Simulation summary

| compound | symmetry | case | functional | E_surf [J/m^2] |
|---|---|---|---|---|
| N2PbSc3(10-11) surface | P63/mmc | - | DFT (PBEsol) | 1.48 |
| cubic CdSe(211) surface | F-43m | - | r2SCAN meta-GGA | 0.52 |
| Ag2BaS4Si(100) surface | I-42m | - | r2SCAN meta-GGA | 0.38 |
| As3KSn3(102) surface | Pnma | - | r²SCAN+rVV10 | 0.49 |
| CoFe8(301) surface | I4/mmm | - | r2SCAN meta-GGA | 2.58 |
| ZrNbGa | P63/mmc | (21-30) surface | r2SCAN meta-GGA | 2.10 |
| Cs3Bi | Fm-3m | (111) surface | r2SCAN meta-GGA | 0.15 |
| Ga3OsY2(20-1) surface | Cm | - | r2SCAN meta-GGA | 1.14 |
| Mn7N2Pd(001) surface | P4/mmm | - | r2SCAN meta-GGA | 1.50 |
| Th6Mn23-type Co23Hf6(311) surface | - | - | r2SCAN meta-GGA | 2.62 |
| Au5Pd2(201) surface | C2/c | - | r2SCAN meta-GGA | 1.01 |
| Ag2I3Br | P-1 | (-111) surface | r²SCAN+rVV10 | 0.25 |